First-principles data

| crystal | case | functional | remark | result |
|---|---|---|---|---|
| a-Ta2O5 slab with 4.7 surface OH per nm² | reaction [C6H5N]H* + Ru(EtCp)2 → [C6H5N]Ru(EtCp)* + EtCpH (Ru(EtCp)2 = bis(ethylcyclopentadienyl)ruthenium) at a full inhibitor layer of aniline (bound by aniline + OH* → C6H6N* + H2O; 3.9 per nm²), 1.27 nm² supercell | ωB97M-V//r2SCAN+rVV10 | not checked against measurements; a spectator ligand has slipped on or left its metal; one patch of a glass that a learned potential made; the slab has a lower form | reaction energy with the products still adsorbed, referenced to the separated reactants 2.95 eV |
| dissociation step *CHCCHCHCHC → *CHCCH + *CHCHC on the (211) facet of Rh | - | r2SCAN+rVV10//rev-vdW-DF2 | not checked against measurements; the slab's lower magnetic state isn't used | reaction energy with each species adsorbed separately 0.08 eV |
| SiOCH model surface of methylated a-SiO2 (2.8 Si-CH3/nm², 1.4 OH/nm²) | reaction OH* + ethanedithiol → C2H5S2* + H2O (ethanedithiol = 1,2-ethanedithiol), 1.45 nm² supercell | r2SCAN+rVV10 | not checked against measurements; one patch of a glass that a learned potential made; the slab may have a lower form | reaction energy with the products still adsorbed, referenced to the separated reactants -0.02 eV; ΔE, separated reactants → separated products 0.28 eV; product desorption energy 0.30 eV |
| the reaction SiH* → H* + Si* on Si-terminated CoSi2(111) | - | r2SCAN+rVV10//rev-vdW-DF2 | not checked against measurements | reaction energy with each species adsorbed separately 0.19 eV |
| the reaction CH3CH(CH3)N* → CH3C(CH3)N* + H* on Si-terminated NiSi2(111) | - | optB88-vdW//rev-vdW-DF2 | not checked against measurements | reaction energy with each species adsorbed separately -0.27 eV |
| clean (100) surface of TiN | reaction [C2H5O]* + Mo(PhEt)2 → [C2H5O]Mo(PhEt)* + PhEt (Mo(PhEt)2 = bis(ethylbenzene)molybdenum) at a full inhibitor layer of ethanol (bound by EtOH → C2H5O* + ½ H2; 6.7 per nm²), 1.78 nm² supercell | optB88-vdW//r2SCAN+rVV10 | not checked against measurements; a spectator ligand has slipped on or left its metal; other bonds change too | reaction energy with the products still adsorbed, referenced to the separated reactants 0.49 eV; ΔE, separated reactants → separated products 1.15 eV |
| amorphous InGaZnO4 | reaction In-O + H2O → In-OH + H-O of one molecule with one In-O bond, at one 2.13 Å bond picked for a low transition state, with the attacked In bonded to 5 O, and the leaving O to 1 Ga and 2 In at angles of 94° and 120° to the bond | r2SCAN on r2SCAN+rVV10 geometries | the same calculation in r2SCAN+rVV10 missed its lab check on reaction energies; a learned potential made the glass; other bonds change too; the search is unsure in glasses with a metal; the attacked bond doesn't fully break | reaction energy ΔE referenced to the isolated molecule and the bare glass, negative if favorable 0.13 eV |
| amorphous Al2O3 with 7.2 × 10¹⁴ F atoms/cm² | reaction Ru(tmm)(CO)3 → Ru(tmm)(CO)2* + CO (Ru(tmm)(CO)3 = tricarbonyl(trimethylenemethane)ruthenium), 1.11 nm² supercell | HSE06-D3(BJ)//r2SCAN+rVV10 | not checked against measurements; one patch of a glass that a learned potential made; the slab has a lower form | reaction energy with the products still adsorbed, referenced to the separated reactants 0.35 eV; ΔE, separated reactants → separated products 0.51 eV; product desorption energy 0.17 eV |
| Al(CH3O)I2(ads) → AlI2(ads) + CH3O(ads) on Al3Ta(110) with Al termination | - | RPBE//rev-vdW-DF2 | this method puts whole depositions too far uphill | reaction energy with each species adsorbed separately 0.62 eV |
| clean Ru(0001) surface | reaction RuO4 → RuO3* + O* at a full inhibitor layer of thiophene (bound by thiophene → C4H4S*; 2.5 per nm²), 1.57 nm² supercell | r2SCAN+rVV10 | not checked against measurements; other bonds change too | reaction energy with the products still adsorbed, referenced to the separated reactants -3.52 eV |
| Cu2O(100) with bridging OH at an areal density of 5.6/nm², standing in for copper's native oxide | reaction [C6H6N]* + Hf(NMe2)4 → NMe2* + [C6H6N]Hf(NMe2)3 (Hf(NMe2)4 = tetrakis(dimethylamido)hafnium) at a full inhibitor layer of aniline (bound by aniline + OH* → C6H6N* + H2O; 4.2 per nm²), less one molecule per cell,, 1.43 nm² supercell | optB88-vdW//r2SCAN+rVV10 | not checked against measurements; in the adsorbed product the ligand only bridges to the surface | reaction energy with the products still adsorbed, referenced to the separated reactants 1.15 eV |
| SiI2N(C(CH3)(NCH(CH3)2))(CH(CH3)2)* → iPr-amd* + SiI2* on the Co/Si-terminated CoSi(100) surface | iPr-amd: N,N'-diisopropylacetamidinate | RPBE//rev-vdW-DF2 | not checked against measurements | reaction energy with each species adsorbed separately -1.38 eV |
| elementary step N2H4* → NH2NH* + H* on NH-covered Mo(110) with 12.5 preadsorbed NH per nm² | surface cell area 1.12 nm² | rev-vdW-DF2 | not checked against measurements | reaction energy with each species adsorbed separately -0.53 eV |
| the reaction SiHI2* → SiI2* + H* on Si-terminated hexagonal MoSi2(10-11) | - | optB88-vdW//rev-vdW-DF2 | not checked against measurements; the surface itself rearranges; an adsorbate has partly split | reaction energy with each species adsorbed separately -0.54 eV |
| reaction Ti(Cp)* → Ti* + (Cp)* on Al-terminated γ-TiAl(110) | - | r2SCAN+rVV10//rev-vdW-DF2 | this method puts whole depositions too far uphill; the energy of spin polarization is rev-vdW-DF2's; the slab's lower magnetic state isn't used | reaction energy with each species adsorbed separately 2.33 eV |
| amorphous HfSiO4 | reaction Hf-O + NH3 → Hf-NH2 + H-O of one molecule with one Hf-O bond, at one 1.93 Å bond picked for a low transition state, with the attacked Hf bonded to 6 O, and the leaving O to 2 Hf at an angle of 144° to the bond | r2SCAN on r2SCAN+rVV10 geometries | the same calculation in r2SCAN+rVV10 missed its lab check on reaction energies; a learned potential made the glass; other bonds change too; the search is unsure in glasses with a metal; the attacked bond doesn't fully break | reaction energy ΔE referenced to the isolated molecule and the bare glass, negative if favorable -0.64 eV |
| the reaction Al(CH2CHCH2)(C2H5)* → Al(C2H5)* + CH2CHCH2* on Al/Ir-terminated IrAl(110) | - | r2SCAN+rVV10//rev-vdW-DF2 | this method puts whole depositions too far uphill | reaction energy with each species adsorbed separately -0.51 eV |
| dissociation step *CF2C(O)CC(CF3)O → *CF3C(O)CCO + *CF2 on the (211) facet of Ir | - | RPBE//rev-vdW-DF2 | not checked against measurements | reaction energy with each species adsorbed separately -0.52 eV |
| dissociation of adsorbed SiCl3CH3 into adsorbed CH3 and SiCl3 on Si-terminated C49 TiSi2(021) (lattice parameters a < c < b) | - | rev-vdW-DF2 | not checked against measurements | reaction energy with each species adsorbed separately -0.70 eV |
| reaction Cu(cod)* → Cu* + cod* on Al-terminated θ-CuAl2(001) | cod: 1,5-cyclooctadiene | rev-vdW-DF2 | this method puts whole depositions too far uphill; the surface itself rearranges | reaction energy with each species adsorbed separately 0.14 eV |
| a-HfO2 slab with 6.7 surface OH per nm² | reaction HfCl4 → HfCl3* + Cl* at a full inhibitor layer of (dimethylamino)trimethylsilane (bound by SiMe3(NMe2) + H* → SiC3H9* + C2H7N; 2.5 per nm²), less one molecule per cell,, 1.19 nm² supercell | ωB97M-V//r2SCAN+rVV10 | not checked against measurements; in the adsorbed product the ligand only bridges to the surface; one patch of a glass that a learned potential made | reaction energy with the products still adsorbed, referenced to the separated reactants -2.42 eV |
| splitting of chemisorbed SiBrI into adsorbed SiBr and an iodine adatom on Si-terminated TaSi2(10-12) | - | r2SCAN+rVV10//rev-vdW-DF2 | not checked against measurements; the surface itself rearranges | reaction energy with each species adsorbed separately -1.04 eV |
| Si42C10O64 model of amorphous silicon oxycarbide containing 9 at.% carbon and no hydrogen | reaction Si-O + H2 → Si-H + H-O of one molecule with one Si-O bond, avg. over 3 typical bond sites | rev-vdW-DF2 on r2SCAN+rVV10 geometries | the same calculation in r2SCAN+rVV10 missed its lab check on reaction energies; the glass is a bond-switching model; at some sites the attacked bond doesn't fully break | reaction energy ΔE referenced to the isolated molecule and the bare glass, negative if favorable 1.57 eV |
| hydrogen-covered GaN(0001) | reaction In(CH3)3(g) + H* → In(CH3)2* + CH4(g) (exchange with a surface group; the molecule's C atom bonds to the surface group's H atom, and the rest of the molecule stays on the surface) at a surface Ga atom, 75% H coverage of the top-layer atoms, lateral cell area 1.05 nm² | HSE06-D3(BJ)//r2SCAN+rVV10 | not checked against measurements; other bonds change too; the product isn't quite the equation's | energy of reaction between isolated reactants and isolated products -0.16 eV; reaction energy excluding product desorption (separated reactants to adsorbed products) -0.34 eV; E_des of the gaseous product 0.18 eV |